{"formula": "2H-phase MoS2 (P63/mmc) with 12.5% substitution of Zr for Mo (dopant density 2.3×10²¹ cm⁻³)", "case": "bulk layered compound, periodic impurities in the neutral charge state, lattice vectors from r2SCAN+rVV10 before doping, SOC off", "xc": "LAK on r2SCAN+rVV10 geometries", "remark": "not checked against measurements; one dopant per cell can't show mixed charge states", "free holes per dopant": 2}
{"formula": "GaP (F-43m) with Si on 3.12% of the P sites (7.7×10²⁰ cm⁻³)", "case": "periodic array of neutral dopants, at the undoped r2SCAN lattice, no spin-orbit coupling", "xc": "LAK on r2SCAN geometries", "remark": "not checked against measurements", "free holes per dopant": 1}
{"formula": "AlSb (F-43m) at a substitutional Si doping level of 2.7×10²⁰ cm⁻³ (Sb-site dopant fraction x = 1.56%)", "case": "periodic impurity array (q = 0), undoped r2SCAN+rVV10 latt. params., w/o SOC", "xc": "r2SCAN", "remark": "not checked against measurements", "free holes per dopant": 1}
{"formula": "GaP:Si (F-43m, [Si] = 1.5×10²¹ cm⁻³, 6.25% of the P sublattice)", "case": "non-SOC calculation, ordered array of neutral impurities, host at its undoped r2SCAN lattice constants", "xc": "r2SCAN", "remark": "not checked against measurements", "free holes per dopant": 1}
{"formula": "GaP:Be (F-43m, [Be] = 1.5×10²¹ cm⁻³, 6.25% of the Ga sublattice)", "case": "non-SOC calculation, ordered array of neutral impurities, host at its undoped r2SCAN lattice constants", "xc": "HSE06 on r2SCAN geometries", "remark": "not checked against measurements", "free holes per dopant": 1, "calculated band gap Eg of the undoped host [eV]": 2.263}
{"formula": "InAs (F-43m) at a substitutional Hg doping level of 5.6×10²⁰ cm⁻³ (In-site dopant fraction x = 3.12%)", "case": "periodic impurity array (q = 0), undoped r2SCAN+rVV10 latt. params., w/o SOC", "xc": "r2SCAN", "remark": "not checked against measurements", "free holes per dopant": 1}
{"formula": "cubic BN (F-43m) with a 1.56% Be fraction on the B sublattice (1.3×10²¹ cm⁻³)", "case": "non-SOC calculation, ordered array of neutral impurities, host at its undoped r2SCAN lattice constants", "xc": "HSE06 on r2SCAN geometries", "remark": "not checked against measurements", "free holes per dopant": 1, "calculated band gap Eg of the undoped host [eV]": 5.786}
{"formula": "Zn-substituted InAlP2 (P-4m2, 6.25% of Al atoms replaced, dopant density 6.8×10²⁰ cm⁻³)", "case": "ordered alloy, periodically repeated neutral dopants, lattice constants fixed at the undoped r2SCAN values, no SOC", "xc": "LAK on r2SCAN geometries", "remark": "not checked against measurements", "free holes per dopant": 1}
{"formula": "InAlP2 (P-4m2) with Be on 6.25% of the In sites (6.8×10²⁰ cm⁻³)", "case": "ordered alloy, periodic array of neutral dopants, at the undoped r2SCAN lattice, no spin-orbit coupling", "xc": "HSE06 on r2SCAN geometries", "remark": "not checked against measurements", "free holes per dopant": 1, "calculated band gap Eg of the undoped host [eV]": 2.267}
{"formula": "AlAs:Si (F-43m, [Si] = 1.4×10²¹ cm⁻³, 6.25% of the As sublattice)", "case": "non-SOC calculation, ordered array of neutral impurities, host at its undoped r2SCAN lattice constants", "xc": "HSE06 on r2SCAN geometries", "remark": "not checked against measurements", "free holes per dopant": 1, "calculated band gap Eg of the undoped host [eV]": 2.085}
{"formula": "InAlP2 in space group P-4m2 doped to 3.4×10²⁰ cm⁻³ with C on the P sublattice (1.56% of sites)", "case": "ordered alloy, periodically repeated neutral dopants, lattice constants fixed at the undoped r2SCAN values, no SOC", "xc": "LAK on r2SCAN geometries", "remark": "not checked against measurements", "free holes per dopant": 1}